crystal	case	functional	remark	electronic dielectric constant in the basal plane	ε∞ parallel to c
Fe-doped wurtzite GaN with Fe on 4.17% of cation sites	stress-free, one quasi-random Ga46Fe2N48 cell	LDA	the same calculation in r2SCAN+rVV10 missed its lab check	5.98	6.18
wurtzite GaN co-doped with Be (12.5% of cation sites) and Ge (12.5% of cation sites)	stress-free, one quasi-random Ga36Be6Ge6N48 cell	r²SCAN+rVV10	this method missed its lab check	5.35	5.55
wurtzite GaN with Zn on 25% of the cation sites and Sn on 25% of the cation sites	stress-free, one quasi-random Ga24Zn12Sn12N48 cell	r²SCAN+rVV10	this method missed its lab check; the gap is narrow, which makes responses unsure	7.01	7.36